Calculated properties

amorphous InGaZnO4 quenched at 3 K/ps, Zn atom (bonded to 4 O; 3.73 Å from the defect) at an O vacancy holding one H (charge -1; as H on metal; the missing O was bonded to 1 In, 1 Ga and 2 Zn; nearest metals Ga at 1.2 Å, Ga at 1.7 Å, Ga at 2.8 Å, Zn at 3.0 Å and In at 3.3 Å) by HSE06 on r2SCAN geometries (remark: such values missed their lab check; a learned potential made the glass; it may ionize in a larger cell; metals trap two of the electrons, and in HSE06 such forms are almost never as stable as charge +1) => quadrupole coupling C_Q of ⁶⁷Zn -22.7 MHz